When the band of the Si-O stretch of OH bonded to Hf and Si (one mode per cell) at the reacting site before the step O-HfI3* + NH3 → O-HfI2(NH2)* + HI (earlier: HfI4 binds at O-H and loses I as HI) on (101) surface of α-cristobalite SiO2 with 4.9 Q³ silanols/nm² (1.6 nm² cell) is calculated with GGA-PBEsol (remark: not checked against measurements; less sure, as it couples to atoms that were held; rough, from few k-points), the infrared intensity (per cell, summed over both in-plane directions) is 290 km/mol.
When the band of the rock of GeH3 bonded to Ge (2 modes per cell) at the reacting site after the step Ge2H6(g) → Ge2H5* + H* (at the two atoms of one dimer (bare Si and bare Si)) on otherwise H-terminated Si(001)-2×1 (2.4 nm² cell) is calculated with rev-vdW-DF2 (remark: not checked against measurements; the product may have lower forms), the infrared intensity (per cell, field normal to the surface) is 7.9 km/mol.